Calculated properties

TaGa3 [I4/mmm] by phonons alone in PBEsol, at 300 K → electron mean free path at room temperature 17.9 nm
ThNF [R-3m] by r2SCAN, of the electrons alone, at long wavelengths → birefringence 0.267, refraction index 2.223